Simulation summary

crystal; symmetry; system; functional; calculated smallest direct gap [eV]
trigonal HfSSe; P3m1, #156; -3% [0001] uniaxial strain; HSE06@PBE; 2.428
orthorhombic SnHfO4; Cmmm, #65; +1.2% [001] uniaxial strain; GW (G0W0 from PBE); 3.927
monoclinic GeHf3O8; P2/m, #10; -; WC; 2.465
NaMgHBr2; P2/m; on the lattice of NaMgHCl2; HSE06@PBE; 5.381